Computed values

S at the Σ9 (114)[1-10] symmetric tilt grain boundary in bcc W, interstitial, 2.35 solute atoms per nm² / r2SCAN / shortest S-W distance 2.33 Å / Bader charge of the S solute -1.19 e / expansion normal to the boundary, relative to the clean one 0.19 Å